A substitutional lithium impurity at the aluminum site (LiAl) in B2 IrAl in Pm-3m, cubic (site fraction 1/16) was studied in vdW-DF3-opt1, where its density of electronic states g(E) within roughly 0.4 eV on either side of the Fermi level equals 0.144 states/eV per atom.
Within HSE06, a slab cut parallel to the (110) plane of MgIr4 (~13 Å slab cut parallel to {210} of the cubic parent structure, with Pt occupying the outermost Ir sites) is found to have a density of electronic states g(E) within roughly 0.2 eV on either side of the Fermi level of 0.644 states/eV per atom.
Within r2SCAN, a substitutional antimony impurity at the platinum site (SbPt) (site 1 of 2) in TiPt3Te8 in P-3m1, trigonal (site fraction 1/12) is found to have a density of electronic states g(E) within roughly 0.4 eV on either side of the Fermi level of 0.432 states/eV per atom.
TaPt in P4/nmm, tetragonal was studied in r2SCAN, where its E_form equals -0.68 eV atom⁻¹.
The (110) surface of Sc5ZrAu4 in P4/mmm (9.4 Å film) was studied in SOGGA, where its calculated VBM–CBM gap equals 0.00 eV.
The (001) surface of MgNb2S4 in Pnnm (8.4 Å film) was studied in HISS, where its calculated VBM–CBM gap equals 0.71 eV.
Within r2SCAN, BaPo in Fm-3m is found to have a volume per atom of 46.6 A^3/atom.
Within HSE06, the neutral selenium vacancy (VSe) (next to 3 Hg and 1 Mg) in Mg2HgZn2Se5 in Cm, monoclinic (30-atom cell, chemical potentials of the pure elements) (remark: doubtful: it includes the strain energy of another functional's geometry) is found to have a formation energy of 1.94 eV.